Computed values

BiCaO6SrY (P-4n2, #118) by DFT-r2SCAN → average QTAIM charge of Sr 1.64 e, average QTAIM charge of Ca 1.64 e, average QTAIM charge of Y 2.21 e, average QTAIM charge of Bi 2.63 e, average QTAIM charge of O -1.35 e